Compound  Space group  Method  Ideal switching field [MV/cm]
rhombohedral LiFeTi<sub>2</sub>O<sub>6</sub>  R3  a switching path (energies and Berry phases in r²SCAN+U)  21.1
orthorhombic BaPbFeNbO<sub>6</sub>  Pmn2<sub>1</sub>  a switching path (energies and Berry phases in r²SCAN)  2.0
MnTiO3  R3c  a switching path (energies and Berry phases in r²SCAN+U)  10.2
K3Bi3Ti4V2O18  P2  a switching path (energies and Berry phases in r²SCAN)  15.2